DFT results

Y0.238La0.762OF (P4/nmm), random alloy / HSE / calculated Eg (with SOC): 6.30 eV / calculated minimum direct energy gap: 6.52 eV / calculated band gap bowing parameter: 1.01 eV
(010)-oriented orthorhombic Ta2NiSe5 surface (Cmcm), terminated by 2 Se, with 2 Se and Se beneath / r²SCAN+rVV10 / γ_surf: 0.17 J/m²